- monoclinic HfO₂, nickel substitutional on hafnium (Ni_Hf), charge state +1, total spin 1/2, approximate point group C1: DD-PBE0 on HSE06 geometries (remark: a lower, rearranged state exists; the ground state is unsure) integrated spin density summed over all Hf sites -0.02 electrons, integrated spin density summed over all Ni sites -0.04 electrons, integrated spin density summed over all O sites 1.06 electrons